First-principles data

monoclinic ZrO2 (P2_1/c, #14), oxygen vacancy defect, charge -1, spin 1/2, on the O site with 4 Zr at a mean 2.21 Å, about C1 symmetry, nucleus: Zr with 6 O at 2.07 to 2.26 Å, 3.43 Å from the atom with the most spin | HSE06 (remark: hardly checked against measurements for such a metal; the orbital term is left out, and may be large; the isotropic part lacks core polarization) | axial ⁹¹Zr hyperfine coupling b (A∥ = a + 2b): -4.59 MHz